Calculated properties

We ran DFT (r2SCAN) on monoclinic InGaO3 (space group C2/m) and found that its ΔHf is -2.0 eV per atom.

We ran DFT (PBEsol) on Heusler MnNi2Sb (space group Fm-3m, cubic) and found that its ΔHf is -0.1 eV per atom.

We ran optB88-vdW on rhombohedral GaScIn2O6 (space group R3, rhombohedral) and found that its ΔHf is -2.4 eV per atom.

We ran MACE-MPA-0 (machine-learned potential) on tetragonal ScNbGa2 (space group P4/mmm, tetragonal) and found that its ΔHf is -0.4 eV per atom.

We ran MACE-MPA-0 (machine-learned potential) on orthorhombic Cs6Cl5Br (space group Cmmm, orthorhombic) and found that its ΔHf is -2.0 eV per atom.

When monoclinic In2GaSb2As (space group Cm, monoclinic) is calculated with DFT (r2SCAN) (remark: doubtful: it includes the strain energy of another functional's geometry), the ΔHf is -0.3 eV per atom.

When Rb2SBr3I3 (space group R3m) is calculated with DFT (PBEsol), the ΔHf is -0.9 eV per atom.

When Rb2Pb2Cl3IBr2 (space group Pmm2) is calculated with DFT (PBE) (remark: doubtful: it includes the strain energy of another functional's geometry), the ΔHf is -1.5 eV per atom.

We ran PET-OMAD-S (machine-learned potential) on monoclinic As3P (space group Cm, monoclinic) (remark: doubtful: it includes the strain energy of another functional's geometry) and found that its ΔHf is 0.1 eV per atom.

We ran DFT (r2SCAN) on hexagonal BaSrH3NSe6 (space group P-62c, hexagonal) and found that its ΔHf is -0.6 eV per atom.

When monoclinic W3MoS8 (space group Cm, monoclinic) is calculated with DFT (LDA) (remark: doubtful: it includes the strain energy of another functional's geometry), the ΔHf is -1.1 eV per atom.

Measurements on NaNO3 (R-3c) find a formation enthalpy of -467.85 kJ/mol (298 K). We ran AM05 on nitratine (NaNO3) (remark: doubtful: it includes the strain energy of another functional's geometry) and found that its ΔHf is -1.0 eV per atom.

We ran DFT (PBE) on Hf2SiGeO8 (space group Cmmm) and found that its ΔHf is -2.6 eV per atom.

We ran DFT (LDA) on orthorhombic Li2CdSiO4 (space group Pmn21, orthorhombic) and found that its ΔHf is -2.5 eV per atom.

When monoclinic Al5InN6 (space group C2/m, monoclinic) is calculated with PET-OMAD-S (machine-learned potential), the ΔHf is -1.0 eV per atom.

When orthorhombic InBAsP (space group I212121, orthorhombic) is calculated with LAK (remark: doubtful: it includes the strain energy of another functional's geometry), the ΔHf is 0.0 eV per atom.